Q: What does HSE06 hybrid DFT give for a (010) slab of Hf2Co2Zn (thickness t ≈ 10 Å (ordered-cell indices), Cu substitution at the outermost Co sites)?
A: The computed band gap is 0.00 eV.

Q: What does PET-OMat-S (machine-learned potential) give for the point defect Pt_{i}[0] in PtAu2 (space group I4/mmm) (27-atom supercell, Au-rich conditions)?
A: The formation energy is 5.48 eV.